Calculations on scheelite SrWO4 (space group I41/a) with r²SCAN yield a lattice constant a of 5.445 Å and a lattice constant c of 11.94 Å. Experiment gives it a = 5.417, c = 11.951 Å (scheelite).
With GGA-PBE, we obtain for D022 vanadium trialuminide (100) (3.8 Å slab) a work function of 4.33 eV.
With rev-vdW-DF2, we obtain for orthorhombic TaHf₂C₃ (001) (space group Immm) (14.5 Å slab) a work function of 3.57 eV.
With GGA-PBE, we obtain for tetragonal ZnCdMg₂O₄ (110) (space group P4mm) (6.6 Å slab) a mean distance to the nearest neighbour of 2.101 Å, a distance between the film's outermost nuclei of 4.892 Å and a shortest distance between two atoms of 2.036 Å.
With PET-OMat-S (machine-learned potential), we obtain for hexagonal HfScSi (space group P6₃/mmc) a volume of 18.6 Å³/atom.
With GGA-PBEsol, we obtain for NiAlO3 (space group R-3) a density of 5.061 g/cm³, a mean distance to the nearest neighbour of 1.876 Å, a lattice constant a of 4.836 Å, a lattice constant c of 12.99 Å and a mean distance from Ni to its 6 nearest neighbours of 1.946 Å.
With GGA-PBE, we obtain for monoclinic AlInCu₂O₄ (space group C2/m) a calculated band gap of 1.00 eV.
Calculations on CuPt-ordered AlGaAs₂ (112̄0) (4.0 Å slab) with PET-OMAD-S (machine-learned potential) yield a surface energy of 0.62 J/m2.
Calculations on a neutral Mn vacancy defect in monoclinic manganese(II) pyrovanadate (space group C2/m) (calculated in a cell of 33 atoms) with GGA-PBEsol yield a net spin moment of the cell of 23 μB and a largest spin moment on one atom of 3.655 μB.
With HSE06@PBE, we obtain for Al2AsSb (space group P-4m2) a calculated widest gap near the Fermi level of 1.899 eV and a calculated gap between filled and empty levels of 1.899 eV.
With HSE03, we obtain for vacancy-ordered double perovskite potassium hexachlorotitanate(IV) (space group Fm3̄m) a calculated band gap of 3.13 eV.
Calculations on Ga4AlAs5 (space group I-4) with PBE0@PBE yield a calculated smallest direct gap of 1.741 eV. In the lab, Al0.2Ga0.8As (alloy, F-43m) shows a band gap of 1.7 eV (film, host layers of quantum well solar cell).
Calculations on trigonal Sn₂PbSSe₂ (101̄0) (space group P3̄m1) (7.3 Å slab) with HSE yield a calculated smallest direct gap of 1.028 eV.
With MACE-MPA-0 (machine-learned potential), we obtain for CrB-type nickel monoboride (100) (7.2 Å slab) a surface energy of 2.78 J/m2.
With PBE+D3, we obtain for rhombohedral GaTlSeTe (space group R3m) (remark: doubtful: it includes the strain energy of another functional's geometry) a formation energy of -0.24 eV/atom.
Calculations on tetragonal AlCuCoMn (110) (space group P4mm) (4.2 Å slab) with GGA-PBE (remark: not the ground state) yield a net magnetic moment of 1.15 μB/atom.